Calculated properties

According to r²SCAN, Sr5MgZn4 (P4/mmm) has a theoretical band gap E_g of 0.00 eV.